{"formula": "AuCsICl₂", "sg": "Fmmm", "xc": "DFT-PBEsol", "mean distance from I to its nearest neighbour [Å]": 2.777}